DFT results

Q: What does perturbation theory (r2SCAN) give for Li2PbGeS4 in I-42m?
A: The electronic permittivity, as AMSET was given it is 6.8.

Q: What does anisotropic Eliashberg theory in PBEsol give for Hf2Ir6B in Fm-3m?
A: The superconducting temperature by anisotropic Eliashberg theory is 0.0 K.

Q: What does Boltzmann equation in the hybrid HSE06 give for benitoite (BaTiSi3O9) (temperature: 300)?
A: The mean lattice thermal conductivity at 300 K by the Boltzmann equation in HSE06 is 3.10 W/(m K), the lattice thermal conductivity in its worst direction at 300 K by the Boltzmann equation in HSE06 is 2.45 W/(m K), the ratio of the best direction's lattice thermal conductivity to the worst's at 300 K by the Boltzmann equation in HSE06 is 1.79, the mean width of the phonons, as a share of their frequency, at 300 K by the Boltzmann equation in HSE06 is 1.90 % and the share of the lattice thermal conductivity that is tunnelling between modes at 300 K by the Boltzmann equation in HSE06 is 17.00 %.

Task: estimate the r2SCAN result for the (30-31) surface of Fe6Si2B in P-62m.
Answer: surface energy 2.40 J/m2